Simulation summary

| Crystal | Case | Functional | Remark | Electron barrier [eV] | Hole barrier [eV] |
|---|---|---|---|---|---|
| NiP/c-BN (001) | - | r²SCAN with HSE06 band edges | this method failed its lab check | 3.02 | 2.77 |
| Im-3m Fe(111) on P21/m V2O5(001) | - | r²SCAN+rVV10 with HSE06 band edges | this method failed a lab check: a barrier's change between two metals on one substrate | 0.33 | 2.50 |
| CoSn<sub>2</sub> (110) (I4/mcm) on top of LaAlO<sub>3</sub> (10-11) (R-3c) | - | r²SCAN+rVV10 with HSE06 band edges | this method failed a lab check: a barrier's change between two metals on one substrate | 1.39 | 3.85 |
| F as an interstitial at the interface of Ti3SiC2(0001) on 4H-SiC(0001) | 3.05×10¹⁴ per cm² | r2SCAN | the cell has a built-in field; a lone dopant may differ; an idealized interface; this method failed its lab check on Si and Ge | 0.61 | 1.99 |
| P-421c Pd4S(100) on I4mm BaSrTi2O6(100) [perovskite (110)] | - | r²SCAN+rVV10 with HSE06 band edges | this method failed a lab check: a barrier's change between two metals on one substrate | 0.20 | 3.10 |
| monolayer SnS on NiSi2(111) | - | r²SCAN+rVV10 with HSE06 band edges | this method failed a lab check: a barrier's change between two contacts, against spectra | 0.877 | 1.261 |
| PdSi/Ge (111) | - | r²SCAN with HSE06 band edges | - | 0.67 | -0.02 |
| Ti (10-10) (P6<sub>3</sub>/mmc) on top of YTaO<sub>4</sub> (010) (P2/c) | - | r²SCAN+rVV10 with HSE06 band edges | this method failed a lab check: a barrier's change between two metals on one substrate | 1.27 | 4.36 |
| Fe3N on β-Ga2O3(100) | - | r²SCAN with HSE06 band edges | this method failed its lab check | 0.27 | 3.92 |
| TaSe<sub>3</sub> (10-1) (P2<sub>1</sub>/m) on top of Ba<sub>2</sub>ZnN<sub>2</sub> (101) (I4/mmm) | - | r²SCAN+rVV10 with HSE06 band edges | this method failed a lab check: a barrier's change between two metals on one substrate | 0.81 | 0.37 |
| C2/m CoGe(001) on I4/mmm Sr3Ti2O7(001) | - | r²SCAN+rVV10 with HSE06 band edges | this method failed a lab check: a barrier's change between two metals on one substrate | 0.47 | 2.98 |
| ZrRu/Ge (100) | - | r²SCAN with HSE06 band edges | this method failed its lab check | 0.50 | 0.15 |